formula; symmetry; case; theory; remark; result
lanthanum tungsten nitride (LaWN₃); Cmcm; -; PBEsol; -; "VRH shear modulus G 59.06 GPa; VRH Young's modulus 155.1 GPa; highest Γ-point phonon frequency of the simulation cell 939.5 cm⁻¹; Poisson's ratio (Hill) 0.313; longitudinal sound velocity vl (polycrystalline) 5.171 km/s; transverse wave speed cT in a polycrystalline solid 2.699 km/s"
WMoSi; Pmmn; -; SCAN; -; average volume per atom 14.7 Å³ per atom
ordered Zn₀.₅Cd₀.₅AlGaO₄; C2/m; -; r²SCAN; -; "highest Γ-point phonon frequency of the simulation cell 726.4 cm⁻¹; ZnCdGa₄O₈–ZnCdAl₄O₈ mixing energy (C2/m endmembers as reference) 14.13 meV/atom"
CaSiTeO₆; P312; -; PBEsol; -; "min. optical phonon freq. at Γ (imag. as negative) 188.2 cm⁻¹; mean electronic dielectric constant ε∞ 3.516; mean κ_lat (T = 300 K) 11.66 W/mK; lattice thermal conductivity perpendicular to the c axis at 300 K 14.84 W/mK; κl,avg (300 K, no isotope scattering) 11.90 W/mK; static refractive index n(0) averaged over directions 1.875"
Hf2RuCu; Fm-3m; -; HLE17; -; theoretical Eg 0.00 eV
Mg₃PtSi₃Ge₂; P6̄2m; with the lattice vectors of Mg₃PtGa₃Ge₂; HSE06; -; density of electronic states g(E) within roughly 0.2 eV on either side of the Fermi level 0.275 states/eV per atom
rock-salt InSe; Fm-3m; +2.25% biaxial strain in the (001) plane; PET-OMAD-S (machine-learned potential); -; average volume per atom 25.2 Å³ per atom
MgZn₂S₂Te; Imm2; -; GLLB-SC; -; electron effective mass m* 0.21 m_0
TeAsI; P3m1; -; r2SCAN+rVV10; doubtful; electron effective mass m* 0.77 m_0
ScAgSe₂; C2/m; -; PBEsol on HSE06 bands + SOC; doubtful: a label or description may not fit the structure that was computed; electron mobility averaged over all directions at 300 K 40.16 cm²/(V s)
ScZr₄TiSi₄; P4/m; -; PBEsol; -; compression modulus 136 GPa
Hf4V2CN; P-3m1; -; r²SCAN; -; formation energy from the elements -0.58 eV atom⁻¹